Crystal	Space group	Method	Remark	Bulk over shear modulus	Longitudinal sound speed [km/s]	Transverse sound speed [km/s]	Mean sound speed [km/s]	Debye temperature [K]	Minimum lattice thermal conductivity [W/(m K)]
trigonal Ir₂MgO₆	P321	r2SCAN	metallic, and in good metals electrons carry most of the heat	1.99	6.47	3.55	3.96	544	1.6